Simulation summary

Cd3Mg2Se5 [R3m, no. 160], applied [1-100]–[11-20] shear of +3.6% by r2SCANh → computed band gap 1.97 eV
SnSiGe2 [P3m1], at 3 GPa by PBEsol → volume 23.7 Å³ per atom
As2B4PSb [R3m, no. 160] by SevenNet-l3i5 (machine-learned potential) (remark: without LO-TO splitting) → highest zone-center phonon frequency 724 cm⁻¹
Au2InBi2Sb [P-4m2] by PBEsol → volume 26.4 Å³ per atom
potassium hydride [P63/mmc, no. 194] by HSE06+BSE → binding energy of the lowest direct exciton 1.315 eV, energy of the lowest bright exciton 3.364 eV, refractive index at 589 nm with excitons 2.014 [observed: KH (cubic, Fm-3m): refractive index 1.453 (at 589 nm)]
Mg3O4Zn [R-3m, no. 166], -1.5% strain along [0001], no Poisson relaxation by r2SCAN → mean distance to the nearest neighbour 2.090 Å, shortest distance from O to its first shell of neighbours 2.078 Å, longest distance from O to its first shell of neighbours 2.124 Å
MgS3Sn [Pnma, no. 62] by PBEsol → hole mass (harmonic mean over directions) 0.364 m_e, shear modulus (Hill average) 17.79 GPa, Young's modulus (Hill average) 49.16 GPa, Poisson's ratio (Hill average) 0.382, longitudinal speed of sound in a polycrystal 4.872 km/s
Al4As4Ga2NP [Cm, no. 8], applied [001]–[010] shear of +4.5% by HSE06 (remark: without LO-TO splitting) → highest zone-center phonon frequency 622 cm⁻¹